Simulation summary

## TiSi in Pnma, freestanding NW (wire axis ∥ [001], D = 0.48 nm), 6 atoms per unit cell, composition Ti3Si3, competing magnetic state with local moments up to 0.64 μ_B summing to 1.71 μ_B
RPBE on rescaled r2SCAN geometries results
remark: partly reconstructed from the ideal cut; functionals differ widely on its moments
energy per 6-atom cell relative to the spin state with moments of up to 0.56 μB summing to 1.02 μB: 0.026 eV